CdCu₂GeTe₄ [I4̄2m], P = 1.5 GPa by DFT (PBEsol) (remark: without LO-TO splitting) → top zone-centre optical mode 229 cm⁻¹
Y₂O₂Te (yttrium oxytelluride) [I4/mmm], P = 10 GPa by DFT (PBEsol) (remark: without LO-TO splitting) → top zone-centre optical mode 566 cm⁻¹